When a-HfO₂ (initially 6.7 OH/nm²) with 6.7 OH/nm² replaced by Cl (A = 1.20 nm² per surface cell) is calculated with r²SCAN+rVV10 (remark: a rebuilt layer, which a real surface needn't reach; one patch of a glass that a learned potential made), the initial-state mean Bader charge of the surface hafnium atoms that go on to bond 2 added Cl is 2.72 e, the q_Hf from Bader analysis, averaged over surface Hf with 2 bonded added Cl, after modification is 2.65 e, the mean Hf–O back-bond length before modification, for back bonds that stay intact, surface Hf bonded to 2 of the added Cl is 2.133 angstrom and the mean interatomic distance along intact Hf–O back bonds in the modified surface, for surface Hf binding 2 added Cl is 2.091 angstrom.